r²SCAN gives orthorhombic PtSi (Pnma) a net moment of 0.00 μB per atom.

r²SCAN gives chalcopyrite GaAlAs2 a bulk modulus of 74 GPa.